Calculated properties

Formula & Symmetry & Functional & Formation energy per atom [eV atom⁻¹] \\
\hline
LaZrCu & Cmcm & r2SCAN & 0.0 \\
CdKAsF$_{6}$ & P312 & r2SCAN & -2.4 \\